First-principles data

At the optB88-vdW//rev-vdW-DF2 level, the decomposition of surface-bound HCOOH to surface-bound CHOH and oxygen adatom on Mo(321) (remark: the same calculation in rev-vdW-DF2 missed its lab check) shows a barrier height from the adsorbed reactant to the transition state of 0.39 eV and an apparent activation barrier, referenced to the gas-phase reactant of -1.37 eV.
According to optB88-vdW//r²SCAN+rVV10, the reaction Mo(CO)6 → Mo(CO)5* + CO on amorphous Si₃N₄ with F and NH surface densities of 4.3 and 4.3 nm⁻², respectively (1.16 nm² of surface per supercell) (remark: not checked against measurements; its edge-sharing tetrahedra may be unusually reactive; one patch of a glass that a learned potential made; the slab has a lower form) has an energy of the adsorbed products relative to the separated reactants of -0.03 eV, a ΔE, separated reactants → separated products of 0.27 eV and an energy cost of desorbing the volatile by-product of 0.31 eV.